Simulation summary

Ba₃SrMg₄Ag₄ [Amm2, no. 38] was studied in LDA (remark: doubtful: it includes the strain energy of another functional's geometry), where its energy of mixing from BaMgAg and SrMgAg in the I4/mmm structure equals 0.100 meV/atom.